Computed values

compound, space group, case, theory, remark, result
Li2TaNbO6, P4/mmm, -, DFT (PBE), -, hole effective mass mh* harmonically averaged over directions 1.689 m_e
Cd3H4O5, P-3m1, -, rev-vdW-DF2, doubtful, hole effective mass mh* harmonically averaged over directions 0.975 m_e
h-BN, "P6_3/mmc, #194", biaxially strained by +1.5% in the (0001) plane, rev-vdW-DF2, doubtful, hole effective mass mh* harmonically averaged over directions 0.949 m_e
GeSi7, "Pmm2, #25", strained +1.5% in shear between [100] and [010], GFN1-xTB (tight binding), doubtful: the gap is so narrow that the bands may be inverted, hole effective mass mh* harmonically averaged over directions 0.295 m_e
CaSO4, "Pmn2_1, #31", -, DFT (PBE), doubtful, hole effective mass mh* harmonically averaged over directions 3.572 m_e
Tl6ClBr5, C2/m, -, DFT (r2SCAN), doubtful, hole effective mass mh* harmonically averaged over directions 0.418 m_e
Ca2H3PO6, "P-62m, #189", uniaxially strained by +1.2% along [0001], DFT (PBEsol), doubtful, hole effective mass mh* harmonically averaged over directions 1.363 m_e
Ti3HfO8, "Cmmm, #65", biaxially strained by +3% in the (100) plane, DFT (PBEsol), -, hole effective mass mh* harmonically averaged over directions 2.340 m_e; total energy per atom referenced to zero strain 31.59 meV atom⁻¹; ⟨σ∥⟩ (tension positive) 14.91 GPa
Y2O3, P21/m, -0.75% biaxial strain in the (010) plane, DFT (PBE), -, hole effective mass mh* harmonically averaged over directions 1.189 m_e
Mo3WSe8, "Imm2, #44", biaxially strained by +1.6% in the (010) plane, PBE+D3(BJ), -, hole effective mass mh* harmonically averaged over directions 0.813 m_e; total energy per atom referenced to zero strain 6.571 meV atom⁻¹; ⟨σ∥⟩ (tension positive) 3.372 GPa
Lu2BeP2S, "P-6m2, #187", -, DFT (PBE), -, hole effective mass mh* harmonically averaged over directions 0.398 m_e
AlBiSc2O6, "R3, #146", -, DFT (PBE), -, hole effective mass mh* harmonically averaged over directions 2.469 m_e
clinoenstatite-type MgGeO3, -, -, DFT (PBE), -, hole effective mass mh* harmonically averaged over directions 2.162 m_e
BiRbO2, "R-3m, #166", -, DFT (PBE), -, hole effective mass mh* harmonically averaged over directions 1.931 m_e
TlF, "F-43m, #216", -, revPBE, doubtful, hole effective mass mh* harmonically averaged over directions 1.863 m_e
Mo2SeS3, -, sheet, GLLB-SC, -, hole effective mass mh* harmonically averaged over directions 0.566 m_e